Simulation summary

a-Zr₂Al₂O₇, reaction Zr-O + NH3 → Zr-NH2 + H-O of one molecule with one Zr-O bond, at one 2.03 Å bond picked for a low transition state and for a low product, with the attacked Zr bonded to 7 O, and the leaving O to 1 Al and 2 Zr at angles of 104° and 129° to the bond, in the product by r2SCAN+rVV10 (remark: a learned potential made the glass; other bonds change too; the attacked bond doesn't fully break) => net atomic charge on the attacked Zr (Bader) 2.66 e, partial charge (Bader) on the leaving O -1.42 e, Bader charge q of the N from the incoming molecule -1.56 e, net Bader charge on the transferring H 0.63 e